Task: estimate the rev-vdW-DF2//r2SCAN+rVV10 result for the reaction O-[C3H9Si]* + MoCl5 → O-MoCl4* + [C3H9Si]Cl at a full inhibitor layer of (dimethylamino)trimethylsilane (bound by SiMe3(NMe2) + H* → SiC3H9* + C2H7N; 2.7 per nm²), less one molecule per cell, on amorphous MoO3 with 4.1 OH per nm² (a model of molybdenum's native oxide) (1.46 nm² cell) (remark: not checked against measurements; a product has no bond to the surface, and might desorb; a surface atom is drawn up, over an unknown barrier; its electronic state is in doubt; may be too low, as electrons probably enter the slab's coarsely sampled conduction band; one patch of a glass that a learned potential made; other bonds change too).
Answer: ΔE_rxn (separated reactants → adsorbed products) -0.10 eV and E(separated products) − E(separated reactants) 0.30 eV

Task: estimate the r2SCAN+rVV10 result for H2 adsorbed on β-Si3N4(0001) with 6.0 OH and 6.0 NH per nm², carrying the product of O-H* + Mo(NtBu)2(NMe2)2 → O-Mo(NtBu)2(NMe2)* + HNMe2 (1.50 nm² cell) (remark: not checked against measurements; the precursor's own reaction is doubtful; the slab has a lower form).
Answer: adsorption energy of the intact molecule, negative when bound -0.06 eV

Task: estimate the r2SCAN+rVV10 result for (cyclopentadienyl)tris(dimethylamido)hafnium adsorbed on a full inhibitor layer of octylphosphonic acid (bound by OctPO3H2 → PC8H18O3* + ½ H2; 5.4 per nm²), less one molecule per cell, on Cu(111) (clean surface) (1.48 nm² cell) (remark: not checked against measurements; the reference layer relaxed to a lower form).
Answer: adsorption energy of the intact molecule, negative when bound -0.61 eV

Task: estimate the transition-state theory on optB88-vdW//r2SCAN+rVV10 result for the reaction 2 C2H5S* → C4H10S* + S* at a full inhibitor layer of ethanethiol (bound by EtSH → C2H5S* + ½ H2; 5.0 per nm²) on clean TiN (100) facet (1.78 nm² cell) (remark: r2SCAN+rVV10 missed its lab check on layers' densities and losses; with estimated vibrations).
Answer: activation energy of the forward reaction from the local Arrhenius slope at 250 °C 1.34 eV, log10 of the forward rate constant in s⁻¹ at 250 °C 0.3 and base-10 logarithm of the per-site forward rate in s⁻¹ at 250 °C, assuming no reverse reaction 0.3

Task: estimate the transition-state theory on rev-vdW-DF2//r2SCAN+rVV10 result for the reaction [C6H5FN]* + MoCl5 → Cl* + [C6H5FN]MoCl4 at a full inhibitor layer of FC6H4NH2 (bound by FC6H4NH2 + OH* → C6H5NF* + H2O; 3.6 per nm²) on amorphous Al2O3 with 7.2 OH per nm² (1.11 nm² cell, gas at 10 Pa) (remark: not checked against measurements; from a constrained structure, not a true saddle; in the adsorbed product the ligand only bridges to the surface; one patch of a glass that a learned potential made; the adsorbed precursor is ionized, so this holds only at about one per cell; the constraint may raise the top; the slab has a lower form; with estimated vibrations).
Answer: common logarithm of the net per-site reaction rate in s⁻¹ at 250 °C, competition from other reactions ignored -11.1, common logarithm of the net per-site reaction rate in s⁻¹ at 400 °C, competition from other reactions ignored -9.1 and common logarithm of the net per-site reaction rate in s⁻¹ at 550 °C, competition from other reactions ignored -7.9

Q: What does r2SCAN+rVV10 give for the reaction [C4H12NSi]* + Mo(MeCp)(CO)2(NO) → [C4H12NSi]Mo(MeCp)(CO)(NO)* + CO (Mo(MeCp)(CO)2(NO) = dicarbonyl(methylcyclopentadienyl)(nitrosyl)molybdenum) at a full inhibitor layer of bis(dimethylamino)dimethylsilane (bound by SiMe2(NMe2)2 + H* → SiC4H12N* + C2H7N; 2.1 per nm²), less one molecule per cell, on a-SiO₂ with an OH site density of 4.1 sites/nm² (1.45 nm² cell) (remark: an unconfirmed saddle; one patch of a glass that a learned potential made; the reference layer relaxed to a lower form; the slab has a lower form)?
A: The length of the reacting Mo–N bond in the transition-state structure is 2.38 Å and the length of the reacting Mo–C bond in the transition-state structure is 2.37 Å.

Q: What does transition-state theory on r2SCAN+rVV10 give for the reaction C5H7O2* + H2O → Hacac + OH* at a full inhibitor layer of acetylacetone (enol) (bound by Hacac + OH* → C5H7O2* + H2O; 2.5 per nm²) on model ruthenium native oxide, disordered RuO₂ on Ru(0001), OH density 3.8 per nm² (1.57 nm² cell, gas at 10 Pa) (remark: this method missed its lab check on layers' densities and losses; a higher saddle may lie on the way; an unconfirmed saddle; one patch of a glass that a learned potential made; the saddle covers only an earlier part of the step)?
A: The kB T² d ln k/dT for the reaction from the adsorbed state at 250 °C is 1.08 eV, the log10(A / s⁻¹) for the reaction from the adsorbed state at 250 °C is 13.6, the log10[k(250 °C)/s⁻¹] for the adsorbed precursor state reacting is 3.2 and the log10 γ (γ = reaction probability per collision) at 250 °C is -3.5.

Q: What does r2SCAN+rVV10 give for H2 adsorbed on amorphous Ta2O5 with 4.7 OH per nm², carrying the product of O-H* + Ru(acac)2(CO)2 → O-Ru(acac)(CO)2* + Hacac (1.27 nm² cell) (remark: not checked against measurements; one patch of a glass that a learned potential made; the precursor's own reaction is doubtful; the reference surface relaxed to a lower form; the slab has a lower form)?
A: The adsorption energy of the intact molecule, negative when bound is -0.09 eV.

Q: What does rev-vdW-DF2//r2SCAN+rVV10 give for the reaction O-[C3H9Si]* + Ru(EtCp)2 → O-Ru(EtCp)* + [C3H9Si]EtCp (Ru(EtCp)2 = bis(ethylcyclopentadienyl)ruthenium) at a full inhibitor layer of (dimethylamino)trimethylsilane (bound by SiMe3(NMe2) + H* → SiC3H9* + C2H7N; 2.8 per nm²) on OH-terminated wz-CoO(0001), 5.7 bridge-bonded OH per nm², a model for cobalt's native oxide (1.40 nm² cell) (remark: not checked against measurements; from a constrained structure, not a true saddle; this method nearly closes the oxide's gap)?
A: The TS energy relative to separated reactants is 5.74 eV and the activation barrier from the adsorbed state is 6.29 eV.

Task: estimate the r2SCAN+rVV10 result for the reaction Ru(cymene)(chd·H)* + H2 → Ru(chd·H)(H2)* + cymene (with the co-reactant's H-H bond parted) on non-crystalline TiO₂ (OH coverage 4.1 nm⁻²) carrying the adduct of O-H* + Ru(cymene)(chd) → O-Ru(cymene)(chd·H)* (1.46 nm² cell) (remark: not checked against measurements; a lower path may exist; an approximate top, which may be no true saddle; one patch of a glass that a learned potential made).
Answer: activation barrier from the adsorbed state 1.68 eV and TS energy relative to separated reactants 1.59 eV

Q: What does transition-state theory on r2SCAN+rVV10 give for MoCl5 adsorbed on a full inhibitor layer of aniline (bound by aniline → C6H6N* + H*; 3.6 per nm²) on clean CoSi₂(111) terminated by a Si-Co-Si trilayer (1.10 nm² cell, gas at 10 Pa) (remark: not checked against measurements; the adsorbed precursor is ionized, so this holds only at about one per cell; with estimated vibrations)?
A: The base-10 logarithm of the equilibrium fractional coverage of the intact adsorbate at 400 °C, without reactions is -5.1.

Task: estimate the r2SCAN+rVV10 result for AlCl3 adsorbed on a full inhibitor layer of (dimethylamino)trimethylsilane (bound by SiMe3(NMe2) → SiC5H14N* + ½ H2; 2.0 per nm²), less one molecule per cell, on Mo(110) (clean surface) (1.54 nm² cell) (remark: not checked against measurements).
Answer: adsorption energy of the intact molecule, negative when bound -3.14 eV

Q: What does r2SCAN+rVV10 give for the reaction Hf(NMe2)4 → HfC8H24N4(H)* (in which the surface's O-H bond parts, with what it took from the surface in brackets; Hf(NMe2)4 = tetrakis(dimethylamido)hafnium) at a full inhibitor layer of butyl(dimethylamino)dimethylsilane (bound by SiMe2(nBu)(NMe2) + H* → SiC6H15* + C2H7N; 2.5 per nm²) on a-HfO₂ with an OH site density of 6.7 sites/nm² (1.19 nm² cell) (remark: one patch of a glass that a learned potential made)?
A: The transition-state Bader charge of the reacting O atom is -1.32 e, the transition-state Bader charge of the reacting H atom is 0.56 e and the transition-state Bader charge of the reacting N atom is -1.20 e.

Q: What does optB88-vdW//r2SCAN+rVV10 give for an inhibitor layer of butylphosphonic acid (bound by BuPO3H2 → PC4H10O3* + ½ H2) on bare cubic TaN(100), distorted (1.54 nm² cell) (remark: r2SCAN+rVV10 missed its lab check on layers' densities and losses; its electronic state is in doubt; r2SCAN+rVV10's magnetism here may be an artefact)?
A: The saturated surface coverage, with filling stopped when sites run out or the energy gain per further molecule is more than 1.9 eV below that of the first is 5.2 molecules per nm².

Task: estimate the r2SCAN+rVV10 result for the reaction Si-H* + Ru(EtCp)2 → Si-Ru(EtCp)* + EtCpH (Ru(EtCp)2 = bis(ethylcyclopentadienyl)ruthenium) at a full inhibitor layer of butanethiol (bound by BuSH + NH2* → C4H9S* + NH3; 3.4 per nm²), less one molecule per cell, on Si(100)-(2×1) with one Si–NH₂ and one Si–H per dimer and all Si–NH₂ sites along the same edge of the row (1.18 nm² cell) (remark: a spectator ligand has slipped on or left its metal; an unconfirmed saddle).
Answer: length of the reacting H–C bond in the transition-state structure 2.68 Å, length of the reacting Ru–Si bond in the transition-state structure 3.37 Å, length of the reacting Si–H bond in the transition-state structure 1.57 Å, d(Ru–C)_TS, shortest of 5 reacting pairs 2.12 Å and d(Ru–C)_TS, longest of 5 reacting pairs 2.15 Å

Q: What does r2SCAN+rVV10 give for the reaction C4H9S* → C4H9* + S* at a full inhibitor layer of butanethiol (bound by BuSH → C4H9S* + ½ H2; 5.4 per nm²) on Pt(111) (clean surface) (1.67 nm² cell) (remark: the reference surface relaxed to a lower form)?
A: The dTS(S–C) of the bond cleaved in the reaction is 2.24 Å, the lower bound for the imaginary normal-mode frequency of the first-order saddle point is 245 cm^-1 and the zero-point correction to the energy barrier (ΔZPE‡) is -0.05 eV.

Task: estimate the transition-state theory on rev-vdW-DF2//r2SCAN+rVV10 result for the reaction Hf(NMe2)4 → Hf(NMe2)3* + NMe2* (Hf(NMe2)4 = tetrakis(dimethylamido)hafnium) at a full inhibitor layer of 1-octanethiol (bound by OctSH → C8H17S* + ½ H2; 6.1 per nm²), less one molecule per cell, on W(110) (clean surface) (1.48 nm² cell, gas at 10 Pa) (remark: not checked against measurements; from a constrained structure, not a true saddle; the final products' energy is unknown; the inhibitors move aside, over an unknown barrier; with estimated vibrations).
Answer: common logarithm of the net per-site reaction rate in s⁻¹ at 150 °C, competition from other reactions ignored -88.9, common logarithm of the net per-site reaction rate in s⁻¹ at 250 °C, competition from other reactions ignored -73.2 and common logarithm of the net per-site reaction rate in s⁻¹ at 350 °C, competition from other reactions ignored -62.6

Q: What does transition-state theory on r2SCAN+rVV10 give for the reaction Hf(MeCp)2Me2 → C14H19Hf* + H* (by C-H scission; Hf(MeCp)2Me2 = dimethylbis(methylcyclopentadienyl)hafnium) on bare C54-TiSi2(001) (1.57 nm² cell, gas at 10 Pa) (remark: this method missed its lab check on sticking probabilities; the slab has a lower form)?
A: The log10 γ (γ = reaction probability per collision) at 250 °C is 0.0.

Q: What does transition-state theory on optB88-vdW//r2SCAN+rVV10 give for the reaction MoCl5 → MoCl4* + Cl* at a full inhibitor layer of butanethiol (bound by BuSH → C4H9S* + H*; 4.4 per nm²) on clean NiSi(010) (Pnma setting, b the shortest axis) (1.13 nm² cell, gas at 10 Pa) (remark: not checked against measurements; each molecule is taken to wait as the bound ion; the adsorbed precursor is ionized, so this holds only at about one per cell; the slab has a lower form; with estimated vibrations)?
A: The log10[k(400 °C)/s⁻¹] for the adsorbed precursor state reacting is -0.4.

Task: estimate the rev-vdW-DF2//r2SCAN+rVV10 result for bis(cyclopentadienyl)dimethylhafnium adsorbed on a full inhibitor layer of (dimethylamino)trimethylsilane (bound by SiMe3(NMe2) → SiC5H14N* + ½ H2; 1.9 per nm²) on bare Ru(0001) (1.57 nm² cell) (remark: not checked against measurements).
Answer: adsorption energy of the intact molecule, negative when bound -0.53 eV

Task: estimate the HSE06-D3(BJ)//r2SCAN+rVV10 result for MoCl5 adsorbed on a full inhibitor layer of ethanol (bound by EtOH + OH* → C2H5O* + H2O; 3.4 per nm²), less one molecule per cell, on amorphous WO₃ with 4.1 × 10¹⁴ OH/cm² (model of W native oxide) (1.46 nm² cell) (remark: not checked against measurements; one patch of a glass that a learned potential made).
Answer: adsorption energy of the intact molecule, negative when bound -1.14 eV

Task: estimate the transition-state theory on r2SCAN+rVV10 result for the reaction Ge-H* + MoOCl4 → Ge-Cl* + MoHOCl3 on germanium (100) surface, 2×1 dimer reconstruction, with one hydrogen atom on each dimer atom (1.28 nm² cell, gas at 10 Pa) (remark: this method missed its lab check on sticking probabilities; an electron probably moves on adsorption).
Answer: kB T² d ln k/dT for the reaction from the adsorbed state at 250 °C 0.87 eV, log10(A / s⁻¹) for the reaction from the adsorbed state at 250 °C 12.1 and log10[k(250 °C)/s⁻¹] for the adsorbed precursor state reacting 3.7

Q: What does r2SCAN+rVV10 give for the reaction [C4H9O3P]H* + MoO2Cl2 → [C4H9O3P]MoOCl2(OH)* at a full inhibitor layer of butylphosphonic acid (bound by BuPO3H2 → PC4H10O3* + ½ H2; 5.4 per nm²), less one molecule per cell, on Co(0001) (clean surface) (1.47 nm² cell)?
A: The d_short(H-O) of the reacting pairs at the TS is 1.18 Å, the longer active H-O distance in the transition state is 1.23 Å and the length of the reacting Mo–O bond in the transition-state structure is 3.05 Å.

Q: What does r2SCAN+rVV10 give for tris(acetylacetonato)ruthenium adsorbed on hydroxylated monoclinic ZrO₂ (-111) surface with a bridging OH density of 4.5 nm⁻² (1.33 nm² cell) (remark: a lower, reacted state exists)?
A: The minimum interatomic distance between O of the adsorbed molecule and H of the substrate surface is 1.96 Å and the net Bader charge of the adsorbed molecule is -0.03 e.

Q: What does transition-state theory on r2SCAN+rVV10 give for the reaction [C4H9S]* + MoCl5 → Cl* + [C4H9S]MoCl4 at a full inhibitor layer of butanethiol (bound by BuSH → C4H9S* + ½ H2; 7.0 per nm²) on bare Rh(111) (0.99 nm² cell, gas at 10 Pa) (remark: not checked against measurements; a surface atom is drawn up, over an unknown barrier; an inhibitor lifts off the surface, over an unknown barrier; from a constrained structure, not a true saddle; r2SCAN+rVV10's magnetism here may be an artefact; with estimated vibrations)?
A: The log10 γ (γ = reaction probability per collision) at 400 °C is -27.4.